We ran ωB97M-V//ωB97X-D3(BJ) on the gas-phase oxidative addition Cu(hfac) + CH3OH → CuH(CH3O)(hfac) (hfac: hexafluoroacetylacetonate) and found that its Eckart-barrier tunneling enhancement factor at the highest saddle point at 100 °C is 1, its Eckart-barrier tunneling enhancement factor at the highest saddle point at 200 °C is 1, its Eckart-barrier tunneling enhancement factor at the highest saddle point at 300 °C is 1 and its Eckart-barrier tunneling enhancement factor at the highest saddle point at 400 °C is 1.
We ran ωB97M-V//ωB97X-D3(BJ) on the gas-phase protolysis RuF5 + HBr → RuBrF4 + HF and found that its Eckart-barrier tunneling enhancement factor at the highest saddle point at 100 °C is 1, its Eckart-barrier tunneling enhancement factor at the highest saddle point at 200 °C is 1, its Eckart-barrier tunneling enhancement factor at the highest saddle point at 300 °C is 1 and its Eckart-barrier tunneling enhancement factor at the highest saddle point at 400 °C is 1.
When the gas-phase protolysis SnCl2 + HBr → SnBrCl + HCl is calculated with ωB97M-V//ωB97X-D3(BJ), the Eckart-barrier tunneling enhancement factor at the highest saddle point at 100 °C is 1, the Eckart-barrier tunneling enhancement factor at the highest saddle point at 200 °C is 1, the Eckart-barrier tunneling enhancement factor at the highest saddle point at 300 °C is 1 and the Eckart-barrier tunneling enhancement factor at the highest saddle point at 400 °C is 1.
When the ligand-exchange pathway from Si(OCH$_3$)$_4$ + Zn(C$_2$H$_5$)$_2$ to Si(CH$_2$CH$_3$)(OCH$_3$)$_3$ + Zn(C$_2$H$_5$)(CH$_3$O) in the gas phase is calculated with ωB97M-V//ωB97X-D3(BJ), the Eckart-barrier tunneling enhancement factor at the highest saddle point at 100 °C is 1, the Eckart-barrier tunneling enhancement factor at the highest saddle point at 200 °C is 1, the Eckart-barrier tunneling enhancement factor at the highest saddle point at 300 °C is 1 and the Eckart-barrier tunneling enhancement factor at the highest saddle point at 400 °C is 1.
We ran ωB97M-V//ωB97X-D3(BJ) on the gas-phase protolysis TiCl4 + CH3CH2OH → Ti(CH3CH2O)Cl3 + HCl and found that its Eckart-barrier tunneling enhancement factor at the highest saddle point at 100 °C is 1.6, its Eckart-barrier tunneling enhancement factor at the highest saddle point at 200 °C is 1.4, its Eckart-barrier tunneling enhancement factor at the highest saddle point at 300 °C is 1.2 and its Eckart-barrier tunneling enhancement factor at the highest saddle point at 400 °C is 1.2.
We ran ωB97M-V//ωB97X-D3(BJ) on the gas-phase protolysis Ti(CH3)2Cp2 + HI → Ti(CH3)2CpI + CpH and found that its Eckart-barrier tunneling enhancement factor at the highest saddle point at 100 °C is 1, its Eckart-barrier tunneling enhancement factor at the highest saddle point at 200 °C is 1, its Eckart-barrier tunneling enhancement factor at the highest saddle point at 300 °C is 1 and its Eckart-barrier tunneling enhancement factor at the highest saddle point at 400 °C is 1.
We ran ωB97M-V//ωB97X-D3(BJ) on the gas-phase ligand exchange Mo(CH2CHCH2)Cp(CO)2 + AlI3 → MoCpI(CO)2 + Al(CH2CHCH2)I2 and found that its Eckart-barrier tunneling enhancement factor at the highest saddle point at 100 °C is 1, its Eckart-barrier tunneling enhancement factor at the highest saddle point at 200 °C is 1, its Eckart-barrier tunneling enhancement factor at the highest saddle point at 300 °C is 1 and its Eckart-barrier tunneling enhancement factor at the highest saddle point at 400 °C is 1.
When the gas-phase oxidative addition Ir(C2H4)Cp + CH4 → IrH(C2H4)(CH3)Cp is calculated with ωB97M-V//ωB97X-D3(BJ), the Eckart-barrier tunneling enhancement factor at the highest saddle point at 100 °C is 1, the Eckart-barrier tunneling enhancement factor at the highest saddle point at 200 °C is 1, the Eckart-barrier tunneling enhancement factor at the highest saddle point at 300 °C is 1 and the Eckart-barrier tunneling enhancement factor at the highest saddle point at 400 °C is 1.
We ran ωB97M-V//ωB97X-D3(BJ) on the gas-phase protolysis WOF4 + (CH3)3CNH2 → WO((CH3)3CNH)F3 + HF and found that its Eckart-barrier tunneling enhancement factor at the highest saddle point at 100 °C is 1, its Eckart-barrier tunneling enhancement factor at the highest saddle point at 200 °C is 1, its Eckart-barrier tunneling enhancement factor at the highest saddle point at 300 °C is 1 and its Eckart-barrier tunneling enhancement factor at the highest saddle point at 400 °C is 1.
We ran ωB97M-V//ωB97X-D3(BJ) on the vapor-phase protonolysis of Hf(N(CH$_3$)$_2$)4 with H$_2$O$_2$, yielding Hf(N(CH$_3$)$_2$)3(OOH) + HN(CH$_3$)$_2$ and found that its Eckart-barrier tunneling enhancement factor at the highest saddle point at 100 °C is 1, its Eckart-barrier tunneling enhancement factor at the highest saddle point at 200 °C is 1, its Eckart-barrier tunneling enhancement factor at the highest saddle point at 300 °C is 1 and its Eckart-barrier tunneling enhancement factor at the highest saddle point at 400 °C is 1.